Computed values

With DFT-r2SCAN, we obtain for Sb-doped InGaZnO$_{4}$ (R3m, 25% of Zn sites substituted, 3.1×10²¹ cm⁻³) (crystal with Ga layers and Zn layers kept apart, neutral dopants (q = 0) in a periodic array, cell vectors fixed at the undoped r2SCAN lattice, site symmetry 1, no spin-orbit interaction) (remark: the same calculation in HSE06 missed its lab check; the host is distorted throughout the cell; another form is close in energy, and other methods may prefer it) an optical (conductivity) effective mass of electrons of 0.792 mₑ and a bare plasma frequency ω$_{p}$ of 2.31 eV.
With TASK on r2SCAN geometries, we obtain for selenium-doped cubic BN (space group F-43m), 3.12% N-site substitution, 2.7×10²¹ cm⁻³ (periodically doped with neutral impurities, r2SCAN cell parameters from before doping, excluding SOC) (remark: the same calculation in HSE06 missed its lab check) an optical (conductivity) effective mass of electrons of 0.426 mₑ and a bare plasma frequency ω$_{p}$ of 2.93 eV.
With HSE06 on r2SCAN geometries, we obtain for bulk BAs (F-43m) in which S substitutes for 6.25% of the As (N_S = 2.3×10²¹ cm⁻³) (periodically doped with neutral impurities, r2SCAN cell parameters from before doping, excluding SOC) (remark: this method missed its lab check) an optical (conductivity) effective mass of electrons of 0.399 mₑ and a bare plasma frequency ω$_{p}$ of 2.81 eV.